Simulation summary

Task: estimate the RPBE//rev-vdW-DF2 result for the elementary step cyclo[CH(SiI)CHCHCHCH]* → C5H5* + SiI* on hexagonal MoSi$_{2}$(10$\bar{1}$1) (Si termination) (remark: the surface itself rearranges).
Answer: activation barrier from the adsorbed reactant 0.93 eV

Task: estimate the optB88-vdW//rev-vdW-DF2 result for the reaction IrO(EtCp)* → Ir(EtCp)* + O* on Ir(211) (remark: the same calculation in rev-vdW-DF2 missed its lab check).
Answer: activation barrier from the adsorbed reactant 0.34 eV

Q: What does r2SCAN+rVV10//rev-vdW-DF2 give for CH$_{3}$CH(ads) → CH$_{3}$C(ads) + H(ads) on the Mo(321) surface (remark: the same calculation in rev-vdW-DF2 missed its lab check)?
A: The activation barrier from the adsorbed reactant is 0.31 eV.

Q: What does RPBE//rev-vdW-DF2 give for H atom transfer from adsorbed CH$_{2}$NH$_{2}$ to the Al-terminated RuAl(100) surface, leaving CH$_{2}$NH*?
A: The activation barrier from the adsorbed reactant is 1.13 eV.

Task: estimate the rev-vdW-DF2 result for the reaction Ta(N(CH3)2)3* → Ta(N(CH3)2)2* + N(CH3)2* on N-terminated ε-TaN(10-11) (remark: this method missed its lab check).
Answer: activation barrier from the adsorbed reactant 0.56 eV

Task: estimate the rev-vdW-DF2 result for the reaction TiCp2* → Ti(cyclo[CCHCHCHCH])(Cp)* + H* on Si-terminated C54-TiSi2(111) (remark: this method missed its lab check).
Answer: activation barrier from the adsorbed reactant 0.43 eV

Task: estimate the rev-vdW-DF2 result for the reaction cyclo[C(C(C)(CH2))CHCHC(CO)CHCH]* → cyclo[C(CC)CHCHC(CO)CHCH]* + CH2* on Ru(10-11) (remark: this method missed its lab check).
Answer: activation barrier from the adsorbed reactant 0.99 eV

Task: estimate the RPBE//rev-vdW-DF2 result for I atom transfer from adsorbed MoO$_{2}$I$_{2}$ to the Si-terminated Mo$_{3}$Si(110) surface, leaving MoO$_{2}$I* (remark: it probably has a faster way to split).
Answer: activation barrier from the adsorbed reactant 0.32 eV and energy of the transition state relative to the gas-phase reactant -1.46 eV

Task: estimate the r2SCAN+rVV10//rev-vdW-DF2 result for the reaction O2* → 2 O* on Rh(111) precovered with 1.9 (Cp) per nm² (1.57 nm² cell) (remark: the same calculation in rev-vdW-DF2 missed its lab check on clean surfaces' barriers; the slab's lower magnetic state isn't used).
Answer: activation barrier from the adsorbed reactant 0.14 eV and reverse activation barrier from the separately adsorbed products 2.85 eV

Task: estimate the rev-vdW-DF2 result for the reaction Al(CH3)2Cl* → Al(CH3)Cl* + CH3* on Al/Ir-terminated IrAl(110) (remark: this method missed its lab check; only an estimate, as no saddle converged).
Answer: activation barrier from the adsorbed reactant 0.16 eV and energy of the transition state relative to the gas-phase reactant -1.77 eV

Q: What does optB88-vdW//rev-vdW-DF2 give for CH$_{3}$NHC(ads) → CH$_{3}$NC(ads) + H(ads) on the Cu(111) surface (remark: the same calculation in rev-vdW-DF2 missed its lab check)?
A: The activation barrier from the adsorbed reactant is 1.47 eV.

Task: estimate the RPBE//rev-vdW-DF2 result for Cl atom transfer from adsorbed Ta(CH$_{3}$)Cl$_{2}$ to the Si-terminated TaSi$_{2}$(10$\bar{1}$2) surface, leaving Ta(CH$_{3}$)Cl* (remark: the surface itself rearranges).
Answer: activation barrier from the adsorbed reactant 0.41 eV

Task: estimate the optB88-vdW//rev-vdW-DF2 result for ligand dissociation (Al(CH$_{3}$CH(CH$_{2}$)CH$_{3}$)3Cl* → Al(CH$_{3}$CH(CH$_{2}$)CH$_{3}$)2Cl* + CH$_{3}$CH(CH$_{2}$)CH$_{3}$*) on the Al/Ni termination of NiAl(110) (remark: the same calculation in rev-vdW-DF2 missed its lab check; only an estimate, as no saddle converged).
Answer: activation barrier from the adsorbed reactant 0.48 eV

Task: estimate the optB88-vdW//rev-vdW-DF2 result for the reaction cyclo[CH(CH2CH3)CH2CH2CH2CH2]* → cyclo[C(CH2CH3)CH2CH2CH2CH2]* + H* on Si-terminated CoSi2(111) (remark: the same calculation in rev-vdW-DF2 missed its lab check).
Answer: activation barrier from the adsorbed reactant 1.34 eV and energy of the transition state relative to the gas-phase reactant 0.67 eV

Task: estimate the optB88-vdW//rev-vdW-DF2 result for the reaction W((CH3)3CN)2(CH3NCH2)(N(CH3)2)* → W((CH3)3CN)2(N(CH3)2)* + CH3NCH2* on Si-terminated tetragonal WSi2(112) (remark: the same calculation in rev-vdW-DF2 missed its lab check; the barrier may be too low, as DFT didn't follow the whole path).
Answer: activation barrier from the adsorbed reactant 0.40 eV

Q: What does rev-vdW-DF2 give for the decomposition of MoNCl* to MoCl* + N* on the Mo/N-terminated (001) surface of β-Mo$_{2}$N (remark: this method missed its lab check; the surface itself rearranges)?
A: The activation barrier from the adsorbed reactant is 0.93 eV.

Q: What does rev-vdW-DF2 give for the reaction Ti(N(CH3)2)3(Cp)* → Ti(CH3NCH2)(N(CH3)2)2(Cp)* + H* on Al-terminated γ-TiAl(110) (remark: this method missed its lab check)?
A: The activation barrier from the adsorbed reactant is 1.04 eV and the energy of the transition state relative to the gas-phase reactant is -0.01 eV.

Q: What does rev-vdW-DF2 give for the elementary step SiH$_{3}$N(C(CH$_{3}$)(NCH$_{3}$))(CH$_{3}$)* → SiH$_{3}$* + Me-amd* over Ni-terminated δ-Ni$_{2}$Si(100) in the b < a < c setting (Me-amd: N,N'-dimethylacetamidinate) (remark: this method missed its lab check; it probably has a faster way to split; only an estimate, as no saddle converged)?
A: The activation barrier from the adsorbed reactant is 0.73 eV and the energy of the transition state relative to the gas-phase reactant is -2.09 eV.

Q: What does r2SCAN+rVV10//rev-vdW-DF2 give for H elimination from adsorbed cyclo[C(CHCH$_{3}$)CCHCHCH] to adsorbed cyclo[C(CCH$_{3}$)CCHCHCH] plus adsorbed H on the Si-terminated NiSi$_{2}$(111) surface (remark: the same calculation in rev-vdW-DF2 missed its lab check)?
A: The activation barrier from the adsorbed reactant is 1.33 eV.